Simulation summary

formula; symmetry; case; method; remark; result
PtPu2; #62; (010) surface plane, 8.2 Å film; GGA-PBEsol; -; work function 2.85 eV
NiGe4; #125; (101) surface plane, 3.8 Å film; HSE; doubtful; density of states within about 0.2 eV of the Fermi level 0.484 states/eV per atom
In2FeY6; #189; Al-on-In substitution, 1 in 6; PBEsol+DMFT; -; "largest lasting moment of a d shell in the paramagnet 0.546 μB; largest instantaneous moment of a d shell 1.953 μB"
Al3Cu3NbTa; #99; neutral Al-on-Nb antisite defect, 32-atom cell, from the pure elements; HSE; doubtful: it includes the strain energy of another functional's geometry; defect formation energy -0.82 eV